DFT results

Q: What does LDA give for a ZnBe2Ca2SrSi3(112) slab (#63)?
A: The work function is 3.63 eV.